First-principles data

r2SCAN+rVV10 gives NpLiNa2Br6 (space group R3) a hole mass (in the ab plane) of 50 m_e and a hole mass (along c) of 9.7 m_e.

r2SCAN with spin–orbit coupling predicts that U3CdNa4N8 (space group R-3m) has a valence spin splitting of 0.00 meV, a valence spin splitting coefficient α of 0.00 eV Å, a conduction spin splitting of 0.00 meV and a conduction spin splitting coefficient α of 0.00 eV Å.

DFT-HSE06 gives FrGeAt3 (space group R3m) a theoretical least direct gap of 0.89 eV, a theoretical band gap with spin-orbit coupling of 0.36 eV and a theoretical least direct gap with spin-orbit coupling of 0.37 eV.

r2SCAN+U predicts that CaNpZrO6 (space group P-31c) has an other spins edge below the valence band top of 0.28 eV and an other spins edge above the conduction band bottom of 0.11 eV.

DFT-HSE06 gives Mg2PO5H (space group Pnma) a theoretical band gap of 7.0 eV.

r2SCAN+rVV10 predicts that La2Cl5 (space group P21/m) has a hole mass (along b) of 12 m_e and a hole mass (along [10−1]) of 19 m_e.

DFT-r2SCAN predicts that YBe3As3 (space group R-3) has a mean Bader basin volume (Y) of 15.1 Å³, a mean Bader basin volume (Be) of 2.7 Å³ and a mean Bader basin volume (As) of 34.1 Å³.

r2SCAN+rVV10 predicts that Li3CmTe3 (space group R-3) has a hole mass (in the ab plane) of 1.6 m_e and a hole mass (along c) of 0.33 m_e.

DFT-r2SCAN gives ordered Ag2Te0.5Se0.5 (space group Amm2) an interband ε2 (3 eV) of 7.9 and an interband ε2 (5 eV) of 11.

DFT-r2SCAN gives Eu6RuO12 (space group R-3) a states at the Fermi level of 0.56 per eV per atom.

r2SCAN+rVV10 predicts that InY4Te2Se (space group P2/m) has a nearest neighbours (Y–In) of 2.95 Å, a nearest neighbours (Y–Se) of 2.95 Å and a nearest neighbours (Y–Te) of 3.09 Å.

DFT-r2SCAN predicts that AlZn2Cu6 (space group C2/m) has a states at the Fermi level of 0.26 per eV per atom.

r2SCAN+rVV10 gives Ba2CaSnSe4 (space group P2/m) a hole mass (at 6° from the normal to the ab plane) of 0.44 m_e, a hole mass (along b) of 0.92 m_e and a hole mass (at 6° from a) of 1.0 m_e.

r2SCAN shifted to the HSE06 gap with spin–orbit coupling predicts that Ca2SrTe3 (space group P-3m1) has a refractive index at 589 nm (across c) of 2.56 and a refractive index at 589 nm (along c) of 2.57.

DFT-r2SCAN gives Ir2RhNi3 (space group Fddd) a volume of 12 Å³/atom.

r2SCAN+rVV10 gives RhBaGe (space group P4/nmm) a formation energy of -0.8 eV/atom.

DFT-HSE06 gives Fe2ZnBa3O9 (space group P-3m1) a theoretical gap of one spin of 2.46 eV.

DFT-r2SCAN gives Al3AgGd2 (space group R-3m) a field gradient Vzz (Al) of 1.46 ×10²¹ V/m², a field gradient's asymmetry (Al) of 0.14, a quadrupole coupling size (Al) of 5.16 MHz and a highest NQR line (Al) of 1.54 MHz.

r2SCAN+rVV10 gives C5H6AgNO3 (space group P21) a mean Bader charge (Ag) of 0.67 e, a mean Bader charge (C) of 0.72 e, a mean Bader charge (O) of -1.24 e, a mean Bader charge (N) of -1.32 e and a mean Bader charge (H) of 0.13 e.

r2SCAN+rVV10 gives Cs3Sn2Br7 (space group I4/mmm) a gap slope with pressure of -145 meV/GPa, a theoretical gap slope with log volume of 2.71 eV, a theoretical least direct gap slope with log volume of 2.71 eV and a hydrostatic bulk modulus of 18.7 GPa.

DFT-r2SCAN gives AlPdCa (space group Pnma) a width of hyperbolic range of 0.00 eV and a mean interband ε2 from 800 to 2500 nm of 38.

DFT-r2SCAN gives Ga2Ni5Ge (space group I4/mmm) an electrons per atom (filled shells, Ge 4s) of 1.5, a band centre from the Fermi level (filled shells, Ge 4s) of -9.82 eV, an electrons per atom (filled shells, Ge 4p) of 3.1 and a band centre from the Fermi level (filled shells, Ge 4p) of -4.81 eV.

DFT-r2SCAN gives In3Au10Ca4 (space group Cmce) a resistivity times mean free path along worst axis of 30.7 ×10⁻¹⁶ Ω m².

DFT-r2SCAN predicts that Rh2LaCaN2 (space group P-4m2) has a resistivity times mean free path along worst axis of 265 ×10⁻¹⁶ Ω m².

DFT-r2SCAN predicts that HfMnFe (space group Imma) has a log moment slope with log volume of 1.91 and a hydrostatic bulk modulus of 126 GPa.

DFT-r2SCAN gives NbPaIn2O8 (space group Cmmm) a hole mass (along a) of 0.47 m_e, a hole mass (along c) of 2.4 m_e and a hole mass (along b) of 8.1 m_e.

r2SCAN+rVV10 gives AgSr2N (space group R-3m) an energy above hull of 64 meV/atom, a cohesive energy of 3.46 eV/atom and a density of 5.04 g/cm³.

DFT-r2SCAN predicts that Au3AgBa2As4 (space group P-4m2) has an absorption of a small sphere in water (400 to 700 nm) of 17 μm²/μm³ and an absorption of a small sphere in water (700 to 1350 nm) of 9.7 μm²/μm³.

DFT-r2SCAN gives Pt5Ru3 (space group P4/mmm) a permittivity at 633 nm (ε1) of -25 and a permittivity at 633 nm (ε2) of 31.

DFT-r2SCAN predicts that InAu3Mg2La3 (space group Amm2) has a states at the Fermi level per eV per atom of its element (La 5d) of 1.07, a states at the Fermi level per eV per atom of its element (La 4f) of 0.13, a states at the Fermi level per eV per atom of its element (Au 5d) of 0.055, a states at the Fermi level per eV per atom of its element (In 5s) of 0.040 and a states at the Fermi level per eV per atom of its element (In 5p) of 0.71.

DFT-r2SCAN gives Ga4Sr3Ba2 (space group P21/c) a resistivity times mean free path along worst axis of 119 ×10⁻¹⁶ Ω m².

r2SCAN+rVV10 gives ZrCuRbTe2S (space group Cmcm) a states at Fermi level with spin-orbit coupling of 0.03 per eV per atom.